Simulation summary

three-coordinate F in the HfO2 layer of a HfO2 (3 nm)/SiO2 (1.6 nm) gate stack with an interface dipole of −0.2 V / HSE06 trap levels in multiphonon rate equations with Poisson's equation / log10 of the threshold drift in mV: -0.465